Calculated properties

With SevenNet-l3i5 (machine-learned potential), we obtain for Bi2In2S (space group R-3m) (remark: doubtful: it relaxed to a cell whose proportions differ from the given one's by over 8%) an atomic volume of 29 Å³ per atom.

Calculations on Ba5S4Se (space group C2/m) with DFT (PBEsol) yield an atomic volume of 32 Å³ per atom.

Calculations on tetragonal Co2PtTi3 (space group P4/mmm) with PET-OMat-S (machine-learned potential) yield a lowest optical phonon frequency at Γ (imaginary shown as negative) of 58.98 cm^-1.

With PBEsol+DMFT, we obtain for L12 Rh3V (uniaxially strained by -0.75% along [111]) a largest screened d-shell local moment in the paramagnetic phase of 0.108 μ_B, a max. instantaneous d moment of 1.853 μ_B and a quasi-particle mass in units of the bare band mass of 1.197.

With PBEsol+DMFT, we obtain for tetragonal PtRuScZr (space group I-4m2) a largest screened d-shell local moment in the paramagnetic phase of 0.109 μ_B, a max. instantaneous d moment of 1.468 μ_B and a quasi-particle mass in units of the bare band mass of 1.060.

With HSE06 hybrid DFT, we obtain for orthorhombic C6PbSi5 (space group Pmm2) a calculated Eg of 1.5 eV.

Calculations on hexagonal CuSbSr (space group P63/mmc) with r2SCAN meta-GGA yield a maximum zone-centre vibrational frequency of the computational cell of 184.1 cm^-1.

Calculations on rhombohedral Al2AsSb (space group R3m) (uniaxially strained by +0.5% along [11-20]) with r2SCAN meta-GGA yield an average transverse strain of -0.119 %.

Calculations on cubic Hf4O (space group Pm-3m) with MACE-MPA-0 (machine-learned potential) (remark: without LO-TO splitting) yield a highest Γ-point phonon frequency of 367 cm^-1.

With AFQMC, we obtain for GeSi5 (space group I-4m2) a cohesive energy of 4.638 eV per atom.

Calculations on orthorhombic MoNV (space group Imma) (cell parameters taken from TiMoN) with r2SCAN meta-GGA yield an electrical resistivity at 300 K of 59 μΩ cm.

With DFT (PBEsol), we obtain for orthorhombic Cu5Ga (space group Cmmm) an electronic DOS in a window of about ±0.2 eV centered on the Fermi energy of 0.319 states/eV per atom.